First-principles data

HSE06 + spin-orbit coupling gives p-type conduction in monoclinic BeMgSe₂ (space group Cm) a (PF/τ)_max (300 K, abs(S) ≥ 100 μV/K) of 6.2 ×10¹⁰ W/(m K² s).
r2SCAN + spin-orbit coupling gives n-type conduction in iridarsenite (As₂Ir) (remark: The undoped crystal's own electrons and holes change the coefficient by 10 μV/K or more up to 10¹⁹ per cm³ at 900 K, and the second set's often at heavier doping and lower temperature too. Those values hang on the gap, and on giving electrons and holes the same relaxation time. r2SCAN usually makes a gap too narrow. HSE06 gives these bands a gap of 1.28 eV) a (PF/τ)_max (300 K, abs(S) ≥ 100 μV/K) of 5.3 ×10¹⁰ W/(m K² s).
HSE06 + spin-orbit coupling predicts that n-type conduction in tetragonal B₂₄CMg₂ (space group P-4n2) has a (PF/τ)_max (300 K, abs(S) ≥ 100 μV/K) of 6.2 ×10¹⁰ W/(m K² s).
HSE06 + spin-orbit coupling gives electrons in CdInSbTe (space group R3m) a largest ratio of power factor to scattering time at room temperature of 0.83 ×10¹⁰ W/(m K² s), a largest ratio of power factor to scattering time at 600 K of 2.4 ×10¹⁰ W/(m K² s) and a largest ratio of power factor to scattering time at 900 K of 7.4 ×10¹⁰ W/(m K² s).
r2SCAN + spin-orbit coupling gives n-type conduction in monoclinic Mo₂O₈Zr (space group C2/m) a largest ratio of power factor to scattering time at room temperature of 8.3 ×10¹⁰ W/(m K² s), a largest ratio of power factor to scattering time at 600 K of 26 ×10¹⁰ W/(m K² s) and a largest ratio of power factor to scattering time at 900 K of 40 ×10¹⁰ W/(m K² s).
HSE06 + spin-orbit coupling predicts that n-type conduction in tetragonal BaBi₄Br₂O₆ (space group I4/mmm) has a largest ratio of power factor to scattering time at room temperature of 2.9 ×10¹⁰ W/(m K² s), a largest ratio of power factor to scattering time at 600 K of 7.0 ×10¹⁰ W/(m K² s) and a largest ratio of power factor to scattering time at 900 K of 11 ×10¹⁰ W/(m K² s).
r2SCAN + spin-orbit coupling gives holes in Mg2CdO3 (space group Cc) a largest ratio of power factor to scattering time at room temperature of 12 ×10¹⁰ W/(m K² s), a largest ratio of power factor to scattering time at 600 K of 18 ×10¹⁰ W/(m K² s) and a largest ratio of power factor to scattering time at 900 K of 21 ×10¹⁰ W/(m K² s).
r2SCAN + spin-orbit coupling predicts that p-type conduction in x-Ca₂O₄Si (remark: The holes are so heavy that they may hop rather than move in bands, which the calculation assumes) has a largest ratio of power factor to scattering time at room temperature of 4.3 ×10¹⁰ W/(m K² s), a largest ratio of power factor to scattering time at 600 K of 5.4 ×10¹⁰ W/(m K² s) and a largest ratio of power factor to scattering time at 900 K of 5.6 ×10¹⁰ W/(m K² s).
r2SCAN + spin-orbit coupling predicts that n-type conduction in hexagonal Ba₂Ge₅O₁₈Si₃ (space group P-6) has a largest ratio of power factor to scattering time at room temperature of 2.9 ×10¹⁰ W/(m K² s), a largest ratio of power factor to scattering time at 600 K of 7.7 ×10¹⁰ W/(m K² s) and a largest ratio of power factor to scattering time at 900 K of 13 ×10¹⁰ W/(m K² s).
HSE06 + spin-orbit coupling gives n-type conduction in monoclinic CdCu₂GeSTe₃ (space group Cm) a largest ratio of power factor to scattering time at room temperature of 2.9 ×10¹⁰ W/(m K² s), a largest ratio of power factor to scattering time at 600 K of 10 ×10¹⁰ W/(m K² s) and a largest ratio of power factor to scattering time at 900 K of 19 ×10¹⁰ W/(m K² s).
r2SCAN + spin-orbit coupling predicts that n-type conduction in sulvanite Cu₃S₄V (remark: The undoped crystal's own electrons and holes change the coefficient by 10 μV/K or more up to 10¹⁹ per cm³ at 900 K, and the second set's often at heavier doping and lower temperature too. Those values hang on the gap, and on giving electrons and holes the same relaxation time. r2SCAN usually makes a gap too narrow. HSE06 gives these bands a gap of 2.01 eV) has a largest ratio of power factor to scattering time at room temperature of 15 ×10¹⁰ W/(m K² s), a largest ratio of power factor to scattering time at 600 K of 24 ×10¹⁰ W/(m K² s) and a largest ratio of power factor to scattering time at 900 K of 27 ×10¹⁰ W/(m K² s).
r2SCAN + spin-orbit coupling gives p-type conduction in trigonal BaO₆TaV (space group P3) a largest ratio of power factor to scattering time at room temperature of 14 ×10¹⁰ W/(m K² s), a largest ratio of power factor to scattering time at 600 K of 26 ×10¹⁰ W/(m K² s) and a largest ratio of power factor to scattering time at 900 K of 28 ×10¹⁰ W/(m K² s).